Calculated properties

the reaction IrCp(CO)2* → Ir(CO)2* + (Cp)* on Ir(211) precovered with 7.7 NH per nm² (1.82 nm² cell) was studied in rev-vdW-DF2 (remark: the barrier may be too high, as the path starts above the reactants' lowest state), where its r(Ir···C) of the scissile bond in the transition structure equals 2.64 Å, its ν_imag of the transition state (magnitude, slab frozen) equals 80 cm-1, its net Bader charge of the adsorbate at the transition state equals -0.48 e and its ZPE difference between transition state and initial state equals -0.05 eV.